Computed values

PBEsol+D3 run on CsK3Au2Sb2 (Pm), neutral missing cesium atom (VCs), 32-atom cell (remark: doubtful: the moment doesn't fit the electron count, so bands are partly filled on this k-mesh) finished: net spin moment of the cell = 0.667 μB, largest spin moment on one atom = 0.105 μB
r2SCAN+D3(BJ)-ATM run on CaSb3 (C2/m), neutral oxygen interstitial (O(i)), 32-atom cell (remark: doubtful: the cells may differ in a second way, such as a distortion that only some of them made, so their differences needn't come from the stated change) finished: density of states within about 0.4 eV of the Fermi level = 0.124 states/eV per atom
r2SCAN run on Cu2ZnSiSTe3 (Cm), Se substituting for Te (site 1 of 2), 1 in 12 finished: lattice constant a = 8.105 Å, lattice constant b = 8.217 Å, lattice constant c = 6.978 Å, mean distance from the doped site to its 4 nearest neighbours = 2.471 Å, change in volume per atom = -1.302 %
MACE-MPA-0 (machine-learned potential) run on Ta2Ti3NbMo10 (Amm2) finished: volume = 16 Å³/atom
HSE06 run on BaOsFeO6 (P312) (remark: doubtful: the run may have ended in a false, metastable or unconverged electronic or spin state) finished: largest spin moment on one atom = 1.242 μB
r2SCAN run on Hf2TiTe6, neutral missing hafnium atom (VHf) in a sheet, 27-atom cell (remark: doubtful) finished: density of states within about 0.4 eV of the Fermi level = 0.397 states/eV per atom
PBEsol run on LuSc3Ni2Ga2 (I4mm) finished: volume = 17 Å³/atom
PBEsol run on Pb8Se3Te5 (Pmm2), neutral missing tellurium atom (VTe) (site 2 of 3), 32-atom cell, from the pure elements finished: defect formation energy = 1.9 eV